Computed values

* SrCmVO4 (Aem2): r2SCAN+U shifted to the HSE06 gap n_a(589 nm) 2.49, index of refraction for b-polarized light (589 nm) 2.41, index of refraction for c-polarized light (589 nm) 2.15
* RbTlGa2Cl8 (R-3): r2SCAN+rVV10 shifted to the HSE06 gap n_o(589 nm) 1.75, index of refraction for c-polarized light (589 nm) 1.77